Calculated properties

Formula & Case & Method & Remark & Result \\
\hline
the product complex of the gas-phase ligand exchange WOCl4 + AlI3 → WOCl3I + AlClI2 & singlet & PW6B95-D3(BJ)//ωB97X-D3(BJ) & not checked against measurements & enthalpy relative to the separated reactants at 298 K -91.5 kJ/mol \\
isolated neutral Rh–Sb atom pair & lowest-energy electronic solution found, classical scattering integral over the repulsive part of the pair potential, Sb impact on Rh at rest, energy as E_lab & scalar-relativistic r2SCAN & not checked against measurements & nuclear stopping cross section per target atom at a projectile energy of 218 eV 576 eV Å²; nuclear stopping cross section per target atom at a projectile energy of 655 eV 1130 eV Å²; nuclear stopping cross section per target atom at a projectile energy of 2183 eV 2100 eV Å²; nuclear stopping cross section per target atom at a projectile energy of 6550 eV 3450 eV Å² \\